DFT results

r²SCAN predicts that an N(Si)2 dangling-bond defect near the interfaces of Si₃N₄ with the polar faces of GaN (2.7 Å into the amorphous Si3N4 from interface 1, the Ga face, (0001), of GaN against Si3N4, total charge +1, reaction: N-H + H on an anion → bare N + H2) (remark: one path at one site in one model; a route with other bond changes is lower; the end was held apart, and is no minimum; the H2 is bound to the site; a doubtful saddle; no saddle lies above both ends; more than one step, with one saddle converged; the path dips below its start; only H's modes are counted; not checked against measurements) has a zero-point energy contribution to the forward reaction barrier for hydrogen (¹H) of -0.244 eV, a ZPE correction to the forward barrier (D) of -0.173 eV, a ZPE correction to the reverse activation energy (H) of 0.000 eV, a zero-point vibrational energy correction to the reverse activation barrier, deuterium isotope of 0.000 eV, a ΔZPE of reaction for H of -0.244 eV and a ZPE correction to the reaction energy (D) of -0.173 eV.
r²SCAN predicts that intact In–O bond near the amorphous Al₂O₃/amorphous In₃GaZn₂O₈ interface (1.7 Å into the amorphous In3GaZn2O8 from interface 1, total charge 0, reaction: among the atoms of In-O + HF, a step that breaks In-O, Zn-O, O-Al and O-H and forms Ga-F, In-O, In-O and O-H) (remark: one path at one site in one model; a more direct path may be much lower; only H's modes are counted; not checked against measurements) has a zero-point energy contribution to the forward reaction barrier for hydrogen (¹H) of -0.053 eV, a ZPE correction to the forward barrier (D) of -0.037 eV, a ZPE correction to the reverse activation energy (H) of -0.078 eV, a zero-point vibrational energy correction to the reverse activation barrier, deuterium isotope of -0.055 eV, a ΔZPE of reaction for H of 0.025 eV and a ZPE correction to the reaction energy (D) of 0.018 eV.
r²SCAN gives missing O atom near the interface of amorphous SiO₂ with amorphous InGaZnO₄ (1.6 Å into the amorphous SiO2 from interface 1, total charge 0, reaction: the O vacancy + H2 → 2 H on its cations) (remark: one path at one site in one model; the bonds that change differ from those named; may include a change elsewhere in the stack; only H's modes are counted; not checked against measurements) a zero-point energy contribution to the forward reaction barrier for hydrogen (¹H) of 0.076 eV, a ZPE correction to the forward barrier (D) of 0.054 eV, a ZPE correction to the reverse activation energy (H) of -0.085 eV, a zero-point vibrational energy correction to the reverse activation barrier, deuterium isotope of -0.060 eV, a ΔZPE of reaction for H of 0.161 eV and a ZPE correction to the reaction energy (D) of 0.114 eV.
r²SCAN gives an O vacancy near the interface of SiO2 on relaxed Si0.25Ge0.75(001) (0.1 Å into the Si0.25Ge0.75 from interface 1, total charge 0, reaction: Si-Si + H2O → Si-OH + H-Si) (remark: one path at one site in one model; only H's modes are counted; not checked against measurements) a zero-point energy contribution to the forward reaction barrier for hydrogen (¹H) of -0.163 eV, a ZPE correction to the forward barrier (D) of -0.115 eV, a ZPE correction to the reverse activation energy (H) of -0.062 eV, a zero-point vibrational energy correction to the reverse activation barrier, deuterium isotope of -0.044 eV, a ΔZPE of reaction for H of -0.101 eV and a ZPE correction to the reaction energy (D) of -0.071 eV.
r²SCAN gives a Si DB backed by three O atoms near the Si(110)/SiO₂ interface (4.3 Å into the amorphous SiO2 from interface 2, total charge 0, reaction: Si• + HF → Si-F + H) (remark: one path at one site in one model; the released atom ends up bonded, not free; may include a change elsewhere in the stack; the reactants have a lower arrangement; only H's modes are counted, with one too many at the saddle; not checked against measurements) a zero-point energy contribution to the forward reaction barrier for hydrogen (¹H) of -0.032 eV, a ZPE correction to the forward barrier (D) of -0.023 eV, a ZPE correction to the reverse activation energy (H) of -0.039 eV, a zero-point vibrational energy correction to the reverse activation barrier, deuterium isotope of -0.028 eV, a ΔZPE of reaction for H of 0.007 eV and a ZPE correction to the reaction energy (D) of 0.005 eV.
r²SCAN+rVV10 gives a near-interfacial N-vacancy defect in a stack of hexagonal BN on single-layer MoS₂ (1.8 Å into the h-BN from interface 1, total charge +1, reaction: the N vacancy + H2 → 2 H on its cations) (remark: one path at one site in one model; may include a change elsewhere in the stack; only H's modes are counted; not checked against measurements) a zero-point energy contribution to the forward reaction barrier for hydrogen (¹H) of 0.050 eV, a ZPE correction to the forward barrier (D) of 0.035 eV, a ZPE correction to the reverse activation energy (H) of -0.058 eV, a zero-point vibrational energy correction to the reverse activation barrier, deuterium isotope of -0.041 eV, a ΔZPE of reaction for H of 0.108 eV and a ZPE correction to the reaction energy (D) of 0.076 eV.
r²SCAN+rVV10 gives an S vacancy near the interface of amorphous SiO2 on monolayer MoS2 (1.5 Å into the monolayer MoS2 from interface 1, total charge +1, reaction: H in the S vacancy → the vacancy + H on a nearby anion) (remark: one path at one site in one model; may include a change elsewhere in the stack; only H's modes are counted; not checked against measurements) a zero-point energy contribution to the forward reaction barrier for hydrogen (¹H) of 0.013 eV, a ZPE correction to the forward barrier (D) of 0.009 eV, a ZPE correction to the reverse activation energy (H) of -0.119 eV, a zero-point vibrational energy correction to the reverse activation barrier, deuterium isotope of -0.084 eV, a ΔZPE of reaction for H of 0.132 eV and a ZPE correction to the reaction energy (D) of 0.093 eV.
r²SCAN predicts that an O vacancy near the interface of amorphous HfO2 on amorphous InGaZn4O7 (0.2 Å into the amorphous HfO2 from interface 1, total charge +1, reaction: H in the O vacancy → the vacancy + H on a nearby anion) (remark: one path at one site in one model; the products have a lower arrangement; a lower spin state wasn't relaxed; only H's modes are counted; not checked against measurements) has a zero-point energy contribution to the forward reaction barrier for hydrogen (¹H) of -0.071 eV, a ZPE correction to the forward barrier (D) of -0.051 eV, a ZPE correction to the reverse activation energy (H) of -0.199 eV, a zero-point vibrational energy correction to the reverse activation barrier, deuterium isotope of -0.140 eV, a ΔZPE of reaction for H of 0.127 eV and a ZPE correction to the reaction energy (D) of 0.090 eV.
r²SCAN predicts that a Si dangling bond (backed by two Si and one O) near the interface of HfO2 on Si(001) (0.6 Å into the Si from interface 2, the lower (001) face of Si against HfO2, total charge 0, reaction: Si-H → bare Si + H in a nearby bond) (remark: one path at one site in one model; only H's modes are counted; the same calculation in HSE06 missed its lab check) has a zero-point energy contribution to the forward reaction barrier for hydrogen (¹H) of -0.054 eV, a ZPE correction to the forward barrier (D) of -0.039 eV, a ZPE correction to the reverse activation energy (H) of -0.049 eV, a zero-point vibrational energy correction to the reverse activation barrier, deuterium isotope of -0.035 eV, a ΔZPE of reaction for H of -0.006 eV and a ZPE correction to the reaction energy (D) of -0.004 eV.
r²SCAN predicts that missing O atom near the interface of amorphous Al₂O₃ with amorphous InGaZnO₄ (6.6 Å into the amorphous InGaZnO4 from interface 2, total charge +1, reaction: H in the O vacancy → the vacancy + H on a nearby anion) (remark: one path at one site in one model; only H's modes are counted; not checked against measurements) has a zero-point energy contribution to the forward reaction barrier for hydrogen (¹H) of -0.074 eV, a ZPE correction to the forward barrier (D) of -0.053 eV, a ZPE correction to the reverse activation energy (H) of -0.200 eV, a zero-point vibrational energy correction to the reverse activation barrier, deuterium isotope of -0.142 eV, a ΔZPE of reaction for H of 0.126 eV and a ZPE correction to the reaction energy (D) of 0.089 eV.
r²SCAN gives an As DB (backed by 2 Ga + 1 In) near the Al₂O₃/In₀.₅Ga₀.₅As(110) interface (1.0 Å into the In0.5Ga0.5As from interface 1, the upper (110) face of In0.5Ga0.5As against Al2O3, total charge 0, reaction: As• + H2 → As-H + H) (remark: one path at one site in one model; the released atom ends up bonded, not free; only H's modes are counted, with one too many at the saddle; not checked against measurements) a zero-point energy contribution to the forward reaction barrier for hydrogen (¹H) of -0.034 eV, a ZPE correction to the forward barrier (D) of -0.024 eV, a ZPE correction to the reverse activation energy (H) of -0.019 eV, a zero-point vibrational energy correction to the reverse activation barrier, deuterium isotope of -0.014 eV, a ΔZPE of reaction for H of -0.015 eV and a ZPE correction to the reaction energy (D) of -0.011 eV.
r²SCAN predicts that missing O atom near the interface of amorphous HfO₂ with amorphous InGa₃Zn₂O₈ (2.0 Å into the amorphous HfO2 from interface 2, total charge 0, reaction: the O vacancy + H2 → 2 H on its cations) (remark: one path at one site in one model; may include a change elsewhere in the stack; only H's modes are counted; not checked against measurements) has a zero-point energy contribution to the forward reaction barrier for hydrogen (¹H) of -0.081 eV, a ZPE correction to the forward barrier (D) of -0.058 eV, a ZPE correction to the reverse activation energy (H) of -0.056 eV, a zero-point vibrational energy correction to the reverse activation barrier, deuterium isotope of -0.040 eV, a ΔZPE of reaction for H of -0.025 eV and a ZPE correction to the reaction energy (D) of -0.018 eV.